Computed values

Compound & Space group & System & Method & Remark & Surface energy γ [J/m^2] \\
\hline
(111)-oriented MnIrTe surface & F-43m & - & r²SCAN & - & 0.9 \\
(111)-oriented TiZnGa$_{2}$ surface & P4/mmm & - & r²SCAN & - & 1.4 \\
(100)-oriented Sr$_{4}$BiSe$_{2}$I surface & I4/mmm & - & r²SCAN & - & 0.3 \\
(101)-oriented Li$_{2}$SrSiO$_{4}$ surface & I-42m & - & r²SCAN & - & 1.1 \\
Na2LiSb & P63/mmc & (10-10) surface & r2SCAN+rVV10 & - & 0.4 \\
MgCdIn2I6 & P21/m & (10-1) surface & r2SCAN+rVV10 & - & 0.2 \\
(1-21)-oriented ScAlGe$_{3}$O$_{9}$ surface & P-1 & - & r²SCAN & - & 1.3 \\
Nb6Ni16Ge3As4 & R-3m & (12-32) surface, no spin & r²SCAN & - & 1.9 \\
(10-11)-oriented CaSe surface & P6$_{3}$/mmc & - & r²SCAN & - & 0.7 \\
(210)-oriented orthorhombic ZnSnN$_{2}$ surface & Pna2$_{1}$ & - & r²SCAN & - & 1.7 \\
(02-21)-oriented Mg$_{6}$Ni$_{13}$Rh$_{3}$Si$_{7}$ surface & R3m & NM calculation & r²SCAN & - & 2.0 \\
(02-21)-oriented InGa$_{3}$S$_{5}$ surface & R32 & - & r2SCAN+rVV10 & - & 0.4 \\
(10-11)-oriented KBaPdTaO$_{6}$ surface & P6$_{3}$mc & - & r2SCAN+rVV10 & may be polar & 1.5 \\
(10-11)-oriented KNbTe$_{2}$ surface & P6$_{3}$/mmc & - & r2SCAN+rVV10 & - & 0.5 \\
NiCu4Ge & P4/nmm & (102) surface & r²SCAN & - & 1.6 \\
(11-3)-oriented Lu$_{4}$Sc$_{11}$O$_{21}$ surface & P-1 & - & GGA-PBEsol & - & 1.3 \\
(010)-oriented Pd$_{4}$PtIn$_{2}$Al surface & Pbam & - & r2SCAN+rVV10 & - & 1.7 \\
(010)-oriented CdZnPBr surface & Pna2$_{1}$ & - & r2SCAN+rVV10 & - & 0.5 \\
(10-11)-oriented Pt$_{2}$MoP$_{7}$F$_{24}$ surface & R3m & - & r2SCAN+rVV10 & - & 0.1 \\
Ge7SbO15F & P1 & (112) surface & r²SCAN & - & 0.6 \\
AlSbSi2As8Te6 & R3 & (0001) surface & r2SCAN+rVV10 & - & 0.1 \\
(111)-oriented La$_{3}$BiO surface & Pm-3m & - & r2SCAN+rVV10 & - & 1.0 \\
(110)-oriented AgTiTaO$_{5}$ surface & C2/m & - & r²SCAN & - & 0.7 \\
CaFeMoSb2(PO4)6 & R3 & (10-11) surface & r2SCAN+U & - & 0.9 \\
(311)-oriented Ba$_{4}$Ge$_{2}$Te$_{3}$ surface & F-43m & - & r2SCAN+rVV10 & perhaps lowered by a distortion & 0.5 \\
(201)-oriented TaO surface & C2/m & - & r²SCAN & - & 1.4 \\
(01-11)-oriented LiSbTe$_{2}$ surface & P-3m1 & - & r2SCAN+rVV10 & - & 0.4 \\
(110)-oriented FeAu surface & P4/nmm & - & r²SCAN & - & 1.4 \\
(0001)-oriented Ti$_{6}$Ta$_{3}$Au$_{4}$C$_{6}$ surface & R-3m & - & r²SCAN & - & 0.9 \\
(111)-oriented NiP surface & Pbca & NM calculation & r²SCAN & - & 1.3 \\
(100)-oriented CuBe$_{4}$O$_{5}$ surface & P4$_{2}$/mmc & - & r2SCAN+U & may be polar & 1.6 \\
GaSi4C4N & C2 & (211) surface & r²SCAN & may be polar & 2.9 \\